{"compound": "bulk ZnO (P63mc) in which aluminum occupies 6.25% of the zinc positions (impurity density 2.6×10²¹ cm⁻³)", "system": "neutral dopants in a periodic supercell, undoped r2SCAN lattice parameters, without SOC", "method": "r2SCAN meta-GGA", "remark": "not checked against measurements", "free electrons per dopant": 1}
{"compound": "GaN", "system": "Ni(Ga) center, charge 0, spin 3/2, about C3v symmetry, nucleus: N with 4 Ga at 1.95 to 1.96 Å, 4.9 Å from the atom with the most spin, mean of 6 alike", "method": "PBEsol on HSE06 geometries", "isotropic part of the nitrogen-14 hyperfine tensor [MHz]": 0.81, "b(¹⁴N) in A∥ = a + 2b [MHz]": 0.31, "quadrupolar coupling constant C_Q for nitrogen-14 [MHz]": -0.07, "net spin within the atom's Voronoi cell [electrons]": 0.016}
{"compound": "a-InGaZnO4 at a low density of 4.75 g/cm³", "system": "H atom (neighbours In at 1.83 Å (which has 4 O), In at 2.16 Å (4 O), In at 2.21 Å (5 O); nearest O at 2.55 and 2.81 Å) at an O vacancy holding one H (charge +1; as H on metal; the missing O was bonded to 3 In; nearest metals In at 1.9 Å, In at 2.1 Å, In at 2.1 Å, Zn at 3.2 Å and Zn at 3.4 Å)", "method": "HSE06 on r2SCAN geometries", "remark": "such values missed their lab check, which had only other elements; a learned potential made the glass", "NQCC C_Q for ²H [MHz]": 0.047, "η_Q": 0.67}
{"compound": "otherwise H-terminated 4H-SiC(000-1) with bilayer steps", "system": "reaction SiH3CH3(g) → SiH2CH3* + H* (dissociative adsorption; SiH2CH3 goes to the C atom and H to the Si atom) at an atom of a step's edge and the lower terrace's nearest (bare Si and bare C), 2.62 nm² supercell", "method": "RPBE//r2SCAN+rVV10", "remark": "not checked against measurements", "adsorption energy prior to reaction, negative for binding [eV]": 0.06, "product energy referenced to the separated reactants [eV]": -1.53, "reaction energy relative to the separated reactants, product at the best site found [eV]": -2.62}
{"compound": "bare W(110)", "system": "reaction Hf(MeCp)2Me(OMe) → C14H19HfO* + H* (by C-H scission; Hf(MeCp)2Me(OMe) = methoxo(methyl)bis(methylcyclopentadienyl)hafnium) at a full inhibitor layer of (dimethylamino)trimethylsilane (bound by SiMe3(NMe2) → SiC5H14N* + ½ H2; 2.0 per nm²), 1.48 nm² cell", "method": "r2SCAN+rVV10", "remark": "the inhibitors move aside, over an unknown barrier", "d(C–H) of the reacting pair at the TS [angstrom]": 1.55, "d(H–W) of the reacting pair at the TS [angstrom]": 1.81, "d(C–W) of the reacting pair at the TS [angstrom]": 2.28}
{"compound": "bond scission in SiClN(CH3)2* yielding SiN(CH3)2* + Cl* on Si-terminated TiSi(210) (axes chosen so that b < c < a)", "method": "harmonic transition-state theory on rev-vdW-DF2", "remark": "this method missed its lab check on barriers", "log10 of the forward rate constant in s⁻¹ at 200 °C": 11.9, "log10 of the forward rate constant in s⁻¹ at 300 °C": 12.0, "log10 of the forward rate constant in s⁻¹ at 400 °C": 12.2, "log10 of the backward rate constant in site⁻¹ s⁻¹ at 300 °C and unit coverages": 11.2}
{"compound": "H-transfer step from adsorbed CH3N(CH3)CHO to the Cu(111) surface, CH3N(CH3)CHO* → CH3N(CH3)CO* + H*", "method": "RPBE//rev-vdW-DF2", "apparent activation energy relative to the gas-phase reactant [eV]": 1.47}
{"compound": "amorphous-phase AlN", "system": "one Kr atom", "method": "PBE0-D3(BJ) on r2SCAN+rVV10 geometries", "remark": "not checked against measurements; a learned potential made the glass", "median lowest-site insertion energy E_ins (5 cells, free-gas reference, negative = bound) [eV]": 3.21}
{"compound": "pair of neutral Kr and Tc atoms in vacuum", "system": "Φ = V/V_C, with V_C the bare-nucleus Coulomb repulsion, lowest electronic state found", "method": "scalar-relativistic r2SCAN", "remark": "not checked against measurements; r2SCAN's free Tc atom has a configuration that isn't the lowest in CCSD(T)", "screening function φ(1.6 Å)": 0.00116, "screening function φ(1.8 Å)": 0.000600, "screening function φ(2 Å)": 0.000331, "screening function φ(2.2 Å)": 0.000179, "screening function φ(2.4 Å)": 9.16e-05, "screening function φ(2.6 Å)": 4.66e-05}
{"compound": "amorphous Si3N4 with 4.3 NH2 and 4.3 NH per nm²", "system": "bis(ethylcyclopentadienyl)ruthenium adsorbed on a full inhibitor layer of HCOOH (bound by HCOOH + NH2* → CHO2* + NH3; 4.3 per nm²), less one molecule per cell,, 1.16 nm² cell, gas at 10 Pa", "method": "transition-state theory on optB88-vdW//r2SCAN+rVV10", "remark": "not checked against measurements; crowded by its periodic images; one patch of a glass that a learned potential made; the slab has a lower form; with estimated vibrations", "common logarithm of the fraction of sites occupied by the intact molecule at equilibrium at 250 °C, disregarding reactions": -3.0}
{"compound": "reaction RhOI2(g) → RhOI(g) + I(g)", "method": "CCSD(T)//ωB97X-D3(BJ)", "remark": "not checked against measurements; some of this molecule's thresholds have a large triples correction", "D_0 [eV]": 2.03}
{"compound": "gaseous IrCp(PF3)", "system": "name: (cyclopentadienyl)(trifluorophosphine)iridium", "method": "ωB97M-V//ωB97X-D3(BJ)", "remark": "a ground state's spin is unsure", "Ir 5d character of the vertically ionized orbital [%]": 33, "C 2p character of the vertically ionized orbital [%]": 30, "Ir 6s character of the vertically ionized orbital [%]": 25, "P 3p character of the vertically ionized orbital [%]": 4, "weight of the vertical-ionisation hole orbital outside the span of the occupied free-atom shells [%]": 6, "rms radius of the hole orbital for vertical ionization [angstrom]": 1.9}
{"compound": "cleavage of iodine from surface-bound AlI4, with AlI3 and I both staying adsorbed, on Al3Ta(110) terminated by aluminum", "method": "harmonic transition-state theory on optB88-vdW//rev-vdW-DF2", "remark": "the same calculation in rev-vdW-DF2 missed its lab check on barriers; a bond is so stretched that an adsorbate may be little more than its pieces", "log10 of the forward rate constant in s⁻¹ at 200 °C": 11.9, "log10 of the forward rate constant in s⁻¹ at 300 °C": 12.0, "log10 of the forward rate constant in s⁻¹ at 400 °C": 12.0}
{"compound": "6-layer MoSe2 with AbA BcB AbA BcB AbA BcB stacking", "system": "sites labeled bottom to top, uppercase for anions and lowercase for cations", "method": "rev-vdW-DF2 with spin-orbit coupling", "remark": "not checked against measurements", "share of the VBM partial charge density in layer 6 from the bottom [%]": 3, "conduction band edge at a fraction 0.56 of the path from Γ to K with respect to the vacuum level above the slab [eV]": -4.357, "share of the CBM partial charge density in layer 1 from the bottom [%]": 6, "share of the CBM partial charge density in layer 2 from the bottom [%]": 15, "share of the CBM partial charge density in layer 3 from the bottom [%]": 30, "share of the CBM partial charge density in layer 4 from the bottom [%]": 24}
{"compound": "clean (100) surface of silicon with p(2×2) ordering of buckled dimers", "system": "Si atom (bonded to O and 3 C) of intact adsorbed SiMe3(OMe), coverage 0.85 × 10¹⁴ cm⁻²", "method": "r2SCAN on r2SCAN+rVV10 geometries", "remark": "at best metastable, as a reacted form is lower", "ground-state Bader charge of Si [e]": 2.87, "QTAIM charge of Si in the presence of the core hole, including the hole's charge [e]": 2.06, "Bader electrons gained by the adsorbate upon core-hole creation (overestimates the charge transfer)": 0.18}
{"compound": "amorphous In-Ga-Zn oxide (In:Ga:Zn = 1:3:2)", "system": "O atom (neighbours Ga at 1.84 Å (which has 4 O), Ga at 1.92 Å (3 O), In at 2.14 Å (5 O); 3.29 Å from the defect) at an O vacancy holding one H (charge -1; as H on metal; the missing O was bonded to 3 Ga; nearest metals Ga at 1.6 Å, Ga at 1.8 Å, Ga at 2.1 Å, Ga at 3.4 Å and Ga at 3.6 Å)", "method": "r2SCAN ΔSCF", "remark": "not checked against measurements; a learned potential made the glass; metals trap two of the electrons, and in HSE06 such forms are almost never as stable as charge +1; without the cell's charged background, about 0.2 eV higher per unit of positive charge", "O 1s core-level shift (CLS) from the mean O binding energy in the pristine film [eV]": -0.25}